Simulation summary

At the DFT-HSE06 level, a missing C atom near the SiO<sub>2</sub>/4H-SiC(1-100) interface (d = 0.2 Å into 4H-SiC (interface 1), bonds to 1 O + 3 Si) (remark: one site in one model; one charge is only metastable; the defect moves or rebonds away from this site; its rebonding leaves an atom further out short of a bond; this method missed its lab check; includes rebonding) shows a vertical level above valence band of 4H-SiC (charge -1 to 0) of 2.86 eV, a relaxation energy after the vertical transition (charge -1 to 0) of 0.95 eV and a mass-weighted displacement ΔQ between the charge states (0/-1) of 2.5 amu^½ Å.